Simulation summary

GB diffusion of Si in bcc W (along the Σ5(310)[001] STGB) by r2SCAN (remark: this method missed its lab check) -> migration energy of the Si interstitial or interstitialcy along [001] 2.70 eV, migration energy of the Si interstitial or interstitialcy along [1-30] 2.70 eV
polar orthorhombic (Pca21) Hf$_{0.5}$Zr$_{0.5}$O$_2$ with Sc on 12.5% of the cation sites and compensating vacancies on 3.12% of the O sites, (111) thin film, in-plane biaxial strain 0%, one Hf$_{14}$Zr$_{14}$Sc$_4$O$_{62}$ quasirandom supercell, homogeneous ferroelectric switching with the path passing through the tetragonal polymorph by r2SCAN+rVV10 -> average relative displacement of anions and cations on polarization reversal 0.457 Å, path-averaged effective charge of an anion -1.96 e
amorphous In-Zn oxide (In:Zn = 5:1), In atom (bonded to 6 O; 3.89 Å from the defect) at interstitial H (charge -1; as a hydroxyl; nearest metals In at 2.6 Å, In at 2.7 Å, In at 2.7 Å, In at 3.0 Å and In at 3.1 Å) by r2SCAN (remark: not checked against measurements; a learned potential made the glass; it may ionize in a larger cell; metals trap two of the electrons, and in HSE06 such forms are almost never as stable as charge +1; includes a lasting rearrangement of the glass; without the cell's charged background, about 0.2 eV higher per unit of positive charge; with the core hole its sign may differ) -> In 1s binding energy shift in the initial-state approximation, relative to the In mean in the pristine film -0.48 eV, initial-state In 1s core-level binding energy shift relative to the same atom in the defect-free structure 0.02 eV
gas-phase ion-pair formation e⁻ + Si(NMe2)(OMe) → Si(OMe)⁻ + NMe2⁺ (rearranged) + e⁻ by PBE0-D3(BJ)//ωB97X-D3(BJ) (remark: not checked against measurements) -> thermochemical threshold at 0 K 9.13 eV